Computed values

Task: estimate the DFT (PBEsol) result for randomly distributed B interstitials in Co in P6_3/mmc (concentration of 3.1 per 100 lattice sites, magnetic moments initialized parallel).
Answer: typical distance from B to the nearest B 4.65 Å, typical distance from B to the nearest Co 1.87 Å and typical distance from Co to the nearest Co 2.40 Å